First-principles data

orthorhombic Hf0.5Zr0.5O2(100) film on an amorphous SiO2 substrate, Zr atom (bonded to 1 H at 2.03 Å and 6 O at 2.07 to 2.50 Å; bonded to the added H; 1.4 Å into the orthorhombic Hf0.5Zr0.5O2 from the interface) at an O vacancy with added 2 H (charge +2; 0.7 Å into the amorphous SiO2 from the interface) in a stack | r2SCAN ΔSCF on HSE06 geometries (remark: atoms' shifts narrowly missed their lab check; one small model of the interface; the alloy is an ordered stand-in; includes a wider rearrangement of the stack) | Zr 3d core-level shift vs. the average line in pristine orthorhombic Hf0.5Zr0.5O2 0.75 eV